Calculated properties

Rb2Na2PuSe4 (C2/m) | r2SCAN+rVV10 shifted to the HSE06 gap | zero-frequency electronic refractive index 2.31 | optical dielectric constant 5.35 | 589 nm refractive index 2.36 | birefringence in the long-wavelength limit 0.231 | Δn at 589 nm 0.486 | threshold energy for direct absorption of 1 per micrometer 1.45 eV
KSr2PuO5 (Immm, no. 71) | r2SCAN shifted to the HSE06 gap | zero-frequency electronic refractive index 1.86 | optical dielectric constant 3.47 | 589 nm refractive index 1.90 | birefringence in the long-wavelength limit 0.090 | Δn at 589 nm 0.100 | Abbe number 29
Rb2MoAs2O9 (P-1) | r2SCAN shifted to the HSE06 gap | zero-frequency electronic refractive index 1.76 | optical dielectric constant 3.09 | 589 nm refractive index 1.79 | birefringence in the long-wavelength limit 0.111 | Δn at 589 nm 0.122 | Abbe number 30
Cs2B6H6 (Fm-3m, no. 225) | r2SCAN shifted to the HSE06 gap | zero-frequency electronic refractive index 1.73 | optical dielectric constant 3.00 | 589 nm refractive index 1.77 | Abbe number 31 | threshold energy for direct absorption of 1 per micrometer 5.34 eV | calculated blueshift of the absorption onset from the bandgap 0.14 eV